InGaZnO4 in P2/m, Zn-on-Ga antisite complexed with a Zn-on-Ga antisite, row-ordered Ga/Zn, charge state -1, S = 1/2, approximate Cs symmetry by PBEsol on HSE06 geometries => N↑ − N↓ summed over all Ga atoms 0.00 electrons, N↑ − N↓ summed over all In atoms 0.00 electrons, N↑ − N↓ summed over all O atoms 0.90 electrons, N↑ − N↓ summed over all Zn atoms 0.11 electrons
0.5 ML O(3-fold hollow)/Mo(110)-(2×1), O atom (bonded to H and C; donating an H bond to O) of intact adsorbed EtCOOH, coverage 0.89 × 10¹⁴ cm⁻² by r2SCAN ΔSCF on r2SCAN+rVV10 geometries (remark: not checked against measurements) => core-level O 1s binding-energy shift (relative to O bonded to H and C in gaseous EtCOOH, after adding the adsorbate-free surface's work function) -1.50 eV, initial-state part of the O 1s shift (relative to O bonded to H and C in gaseous EtCOOH, after adding the adsorbate-free surface's work function) 1.48 eV, final-state (screening) part of the O 1s shift (relative to O bonded to H and C in gaseous EtCOOH, after adding the adsorbate-free surface's work function) -2.98 eV
gaseous RuCl2(CO)3, name: tricarbonyldichlororuthenium by ωB97X-D3(BJ) => zero-point vibrational energy 0.784 eV
glassy Ga2O3, Ga atom (neighbours O at 1.85, 1.89 and 1.98 Å; nearest metal Ga at 3.14 Å; 2.42 Å from the defect) with the most spin in its sphere at an O vacancy holding one H (charge 0; as H on metal; the missing O was bonded to 3 Ga; nearest metals Ga at 2.2 Å, Ga at 2.4 Å, Ga at 2.6 Å, Ga at 3.1 Å and Ga at 3.3 Å) by LAK on r2SCAN geometries (remark: not checked against measurements; a learned potential made the glass; the isotropic part lacks core polarization; this form is never the stable one in HSE06) => a_iso for ⁶⁹Ga 4605 MHz, smallest-magnitude principal component of the ⁶⁹Ga HFC tensor 4517 MHz, ⁶⁹Ga HFC tensor principal value of intermediate magnitude 4519 MHz, ⁶⁹Ga hyperfine coupling A_zz (largest-magnitude principal value) 4779 MHz
aqueous Si-O scission with H2SO4 as the etching species (Si(OH)3-OSiH3 cluster for SiO2), explicit solvation by 3 extra waters, 1 molar etchant in preassociated form, associative channel by r2SCAN-D4/SMD//B3LYP-D4 (remark: this method missed its lab check) => Gibbs free energy barrier at 25 °C (largest rise from the reactants or any preceding minimum) 66.5 kJ/mol, log10 k (Eyring, per bond, k in s⁻¹, 25 °C, 1 M preassociated etchant) 1.1
gas-phase oxidative addition of SiH4 to IrCl(CO)2 to form IrH(SiH3)Cl(CO)2 by ωB97X-D3(BJ) => q_Hirshfeld(Ir) in the first reactant 0.11 e, Si–H bond length (reacting bond, second reactant) 1.48 Å, Mayer's bond order for the reacting silicon-hydrogen bond in the second-listed reactant 0.96, Hirshfeld partial charge on the Si atom of the second reactant 0.29 e
α-quartz SiO2 in P3_221, C substitutional on O complexed with a Zr substitutional on Si, charge +2, C1 symmetry, local vibrational mode: the only one, mainly a stretch of O-C by PBEsol at r2SCAN's lattice (remark: its lab check passed, but had no case like this) => harmonic wavenumber ν̃ 1534 cm-1
fluorosilicate glass (SiOF) with 7% F (modelled as Si36F8O68), reaction Si-F + NH3 → Si-NH2 + HF of one molecule with one Si-F bond, at one 1.58 Å bond picked for a low transition state, with the attacked Si bonded to F at 1.58, O at 1.60, O at 1.61 and O at 1.62 Å, and the leaving F to Si at 1.58 Å, the 1st of 2 such by r2SCAN on r2SCAN+rVV10 geometries (remark: barely checked against measurements; the glass is a bond-switching model; other bonds change too; probably about 0.2 eV too low, to judge by coupled cluster on molecules; the highest of 2 saddles) => barrier height ΔE‡ relative to the infinitely separated molecule and glass 0.69 eV, E_act with respect to the molecule's most favorable state next to the bond 0.69 eV
CaPdCd2 in Pnma, r2SCAN structure, axes c < a < b by r2SCAN+SOC => ballistic conductance per unit area across the (001) plane 0.410 ×10¹⁵ S/m², ballistic conductance per unit area across the (100) plane 0.434 ×10¹⁵ S/m², ballistic conductance per unit area across the (010) plane 0.499 ×10¹⁵ S/m², ballistic conductance per unit area across the (110) plane 0.478 ×10¹⁵ S/m², ballistic conductance per unit area across the (101) plane 0.422 ×10¹⁵ S/m², ballistic conductance per unit area across the (011) plane 0.432 ×10¹⁵ S/m²
a-InGaO (In:Ga = 3:1), O atom (neighbours Ga at 1.84 Å (which has 4 O), In at 2.08 Å (5 O), In at 2.13 Å (5 O); 2.16 Å from the defect) at an O vacancy (charge +2; the missing O was bonded to 4 In; nearest metals In at 2.3 Å, In at 2.3 Å, In at 2.5 Å, In at 3.0 Å and In at 3.2 Å) by LAK ΔSCF on r2SCAN geometries (remark: not checked against measurements; a learned potential made the glass; includes a lasting rearrangement of the glass; without the cell's charged background, about 0.2 eV higher per unit of positive charge) => O 1s core-level shift (CLS) from the mean O binding energy in the pristine film 0.84 eV
Si2N2O in Cmc21, vacancy of O next to a vacancy of Si, charge -3, spin 1/2, about C1 symmetry, nucleus: N with 3 Si at 1.72 to 1.75 Å, 1.75 Å from the atom with the most spin by hybrid DFT (HSE06) => smallest-magnitude principal value of the ¹⁴N hyperfine tensor 29.0 MHz, nitrogen-14 hyperfine interaction tensor eigenvalue with the middle absolute value 29.3 MHz, largest-magnitude principal value of the ¹⁴N hyperfine tensor 38.3 MHz, core polarisation term of the ¹⁴N isotropic HFCC -2.29 MHz
amorphous Si3N4 with 4.3 NH2 and 4.3 NH per 100 Å² of surface, reaction Mo(CO)6 → MoC6O6(NH2)* (in which the surface's Si-N bond parts, with what it took from the surface in brackets) at a full inhibitor layer of butylamine (bound by BuNH2 → C4H11N*; 1.7 per nm²), less one molecule per cell,, cell footprint 1.16 nm² by optB88-vdW//r2SCAN+rVV10 (remark: not checked against measurements; its edge-sharing tetrahedra may be unusually reactive; one patch of a glass that a learned potential made; the slab has a lower form) => apparent activation energy relative to the separated reactants 0.44 eV, reaction barrier from the adsorbed state 1.21 eV, change in transition-state energy on inhibition, inhibited minus uninhibited, most favourable site on each surface -0.46 eV, reaction energy to the adsorbed products, relative to the separated reactants -0.91 eV